First-principles data

When Cu2TeSe (P-6m2) is calculated with PET-OMat-S (machine-learned potential), the volume per atom is 19.0 A^3/atom.
When CoFe2MnNi4 (Pmmm) is calculated with SevenNet-0 (machine-learned potential), the G_VRH is 51.78 GPa, the isotropic Young's modulus in the Voigt–Reuss–Hill (VRH) scheme is 137.8 GPa, the Poisson's ratio (Voigt–Reuss–Hill average) is 0.330, the aggregate compressional wave velocity V_P is 4.918 km/s, the polycrystalline transverse sound velocity is 2.475 km/s and the Debye characteristic temperature from elastic data is 368.2 K.
When an isolated sheet of MoS2Se2W (biaxial in-plane strain ε = +0.8%) is calculated with PBE+rVV10L (remark: doubtful), the ionization potential is 5.39 eV.
When InN4Sc2Y (I-4m2) (ε_[001] = -1%, uniaxial) is calculated with DFT (LDA), the strain energy is 1.201 meV per atom and the applied uniaxial stress (σ > 0 for tension) is -3.247 GPa.
We ran PET-OMat-S (machine-learned potential) on CuGaSSe (Cc) and found that its G_VRH is 31.15 GPa and its isotropic Young's modulus in the Voigt–Reuss–Hill (VRH) scheme is 80.88 GPa.
When InLiO (P4/mmm) is calculated with DFT (LDA) (remark: without LO-TO splitting), the maximum zone-center phonon frequency (no LO-TO splitting) is 388 cm^-1.
We ran MACE-MPA-0 (machine-learned potential) on AlBi2Ga3P2 (Amm2) (remark: doubtful: it relaxed to a cell whose proportions differ from the given one's by over 8%) and found that its enthalpy of formation is -0.14 eV/atom.
When Be3HgO4 (I-42m) is calculated with r2SCAN+rVV10, the volume per atom is 8.9 A^3/atom.